Simulation summary

rev-vdW-DF2 on r²SCAN+rVV10 geometries run on Si₄₀O₇₀ model of amorphous SiOₓ with x = 1.75, reaction Si-Si + H2O → Si-OH + H-Si of one molecule with one Si-Si bond, at one 2.35 Å bond picked for a low product and as typical, with the attacked Si bonded to 3 O and 1 Si, and the leaving Si to 3 O and 1 Si at angles of 102°, 103° and 132° to the bond (remark: barely checked against measurements; the glass is a bond-switching model; other bonds change too; probably about 0.2 eV too low, to judge by coupled cluster on molecules) finished: energy of the transition state with respect to the separated reactants (free molecule and glass) = 1.82 eV, Ea (from the molecule's lowest state next to the bond) = 2.36 eV
r2SCAN run on amorphous InGaZnO4, In atom (with a share of the trapped electrons; neighbours O at 2.16, 2.21, 2.32 and 2.33 Å; nearest metal Zn at 2.73 Å; 1.9 Å from the defect) at an O vacancy (charge 0; the missing O was bonded to 2 In, 1 Ga and 1 Zn; nearest metals In at 1.9 Å, Zn at 2.0 Å, Ga at 2.0 Å, In at 2.1 Å and Zn at 3.3 Å) (remark: not checked against measurements; a learned potential made the glass; with the core hole its sign may differ) finished: initial-state In 1s binding energy relative to the average for indium in the defect-free film = 0.67 eV, In 1s binding energy shift in the initial-state approximation, relative to the same atom without the defect = -0.14 eV
PBEsol run on amorphous Si3N4 with 4.3 F and 4.3 NH per nm², band of the bend of NH bonded to two Si (the lower in wavenumber of 2 such; one mode per cell), cell area 1.2 nm² (remark: not checked against measurements; one small patch, and a learned potential made the glass; rough, from few k-points) finished: sum of the two in-plane components of the infrared intensity per cell = 140 km/mol
LDA run on rutile TiO₂ with 2 Ti replaced by Sc and 2 by Sb in a supercell of 8 formula units, lowest arrangement found, stress-free, space group C2/m, the ideal rutile cell's axes a ≤ b, single domain at 0 K and fixed strain (remark: the same calculation in r2SCAN+rVV10 missed its lab check; undoped rutile TiO2 comes out much too soft) finished: static relative permittivity εr (lowest principal value) = 32.0, intermediate principal component of the diagonalized static dielectric tensor = 36.3, largest principal static dielectric constant = 55.2
TASK run on SiO₂ on a Si(111) substrate, Si dangling bond (backed by three Si, a centre of the Pb family) near the interface, 1.1 angstroms inside the silicon from interface 1 (remark: one site in one model; the same calculation in HSE06 failed its lab check) finished: effective correlation energy U_eff at charge state 0 = 1.03 eV
PBEsol on r²SCAN+rVV10 geometries run on short-circuited Mo(110)/Hf₀.₅Zr₀.₅O₂(001)/Mo(110) capacitor with a polar Pca2_1 film, thickness 8 cation layers, ordered alloy, bcc-Mo strained to the film's in-plane lattice, single domain, abrupt interfaces, cubic fluorite as the polarization reference, top interface enriched by 1/2 O per outermost cation, polarization pointing down (remark: not checked against measurements; includes any change in the interface's reconstruction) finished: formation energy of the O-rich interface from the stoichiometric one, referenced to O₂ at 0 K without correction = -3.97 eV per O added
rev-vdW-DF2 with HSE06 band edges run on α-germanium selenide [Pnma], C interstitial defect (Cᵢ), μi = μi(pure element) for every species (remark: a lower state may be missing; not checked against measurements) finished: defect formation energy at mid-gap = 3.31 eV, ground-state defect charge for EF − EV = Eg/2 = -2 e
r2SCAN run on monoclinic zirconia [P2₁/c], Ru diffusing interstitially, path: the lowest for long-range travel within one plane, charge +1 (remark: a rival form or path lies close; the supercell may bias an open shell's anisotropy; not checked against measurements) finished: minimum eigenvalue of ΔPij = Pij(saddle) − ⟨Pij(ground state)⟩, averaged over orientations, P being the elastic dipole tensor (positive for expansion) = -4.9 eV, intermediate principal component of the activation elastic dipole, saddle point minus orientation-averaged ground state (positive if it expands the crystal) = 6.5 eV, largest principal value of the saddle-point elastic dipole tensor relative to the orientationally averaged ground-state dipole tensor (positive for lattice expansion) = 12.9 eV
PBEsol run on wurtzite Al0.67Sc0.33N with P on 8.33% of the anion sites, stress-free, one quasi-random Al32Sc16P4N44 cell (remark: the same calculation in r2SCAN+rVV10 missed its lab check) finished: optical dielectric constant normal to the c-axis = 5.97, extraordinary component of the high-frequency dielectric tensor, E ∥ c = 6.54
r²SCAN on r²SCAN+rVV10 geometries run on gaseous vinyltrimethylsilane (SiMe3(vinyl)), Si atom (bonded to 4 C), isolated molecular species finished: net Bader charge of the silicon atom in the ground state = 2.80 e, QTAIM charge of Si in the presence of the core hole, including the hole's charge = 1.89 e
B2GP-PLYP-D3(BJ)//ωB97X-D3(BJ) run on gas-phase dissociative electron attachment e⁻ + SbH2(vinyl) → SbH(vinyl) + H⁻ (remark: not checked against measurements) finished: thermodynamic threshold energy at 0 K = 2.14 eV
r²SCAN+rVV10 run on initially clean α-MoO₃(010) slab in which 3.1 oxygen atoms per nm² have each been exchanged for 2 F, reaction O(surface) + F2(g) → 2 F(surface) + 1/2 O2(g), 1.29 nm² surface cell (remark: not checked against measurements; a rebuilt layer, which a real surface needn't reach; the slab may be too thin) finished: coverage-averaged reaction energy, 0 → this coverage = -3.55 eV
LC-ωPBE-D3(BJ)/SMD//B3LYP-D4 run on the aqueous reaction CH3C(O)OOH + Si(OH)3(SnH3) → CH3COOH + Si(OH)3(OSnH3), undissociated molecules at 1 mol/L in pure water, no explicit solvent (remark: checked against only a few measurements) finished: free-energy change ΔG from reactants to products at 25 °C = -469.2 kJ mol⁻¹
r²SCAN-D4/SMD//B3LYP-D4 run on the aqueous oxidation of the Si-Ge bond of SiH2(OH)-Ge(GeH3)3 (a cluster model of SiGe) by peracetic acid, 3 further explicit waters, etchant at 1 mol/L, multistep oxidation (remark: this method missed its lab check; in ωB97M-V/SMD it lies below a neighboring minimum, so is no barrier from that side) finished: free energy of TS1 (Si–O formation with H transfer) relative to the isolated reactants at 25 °C = 56.6 kJ mol⁻¹, relative Gibbs energy of TS2 (2 H transfers, 25 °C, separated reactants = 0) = 47.4 kJ mol⁻¹
r2SCAN run on 3C-SiC [F-43m], Ta on C's site finished: closest tantalum–carbon distance, charge state +3 = 2.12 angstrom, off-center distance of the Ta dopant, charge state +3 = 1.36 angstrom, closest tantalum–carbon distance, charge state +2 = 2.26 angstrom, off-center distance of the Ta dopant, charge state +2 = 1.12 angstrom, closest tantalum–silicon distance, charge state +1 = 2.30 angstrom, off-center distance of the Ta dopant, charge state +1 = 0.95 angstrom
r2SCAN run on Fd-3m Ge_(1−x)P_x with x = 0.781% (3.4×10²⁰ substitutional P atoms per cm³), periodically repeated neutral dopants, lattice constants fixed at the undoped r2SCAN values, no SOC, L-point conduction band edge (remark: not checked against measurements) finished: change in energy on doping of the lowest level arising from the conduction band edge splitting = -0.247 eV, unfolded spectral weight of the lowest component of the split conduction band minimum = 10 %, energy of the second-lowest split conduction-band-edge level in the doped crystal relative to the undoped edge = -0.036 eV, spectral weight of the second-lowest sublevel of the split CBM = 85 %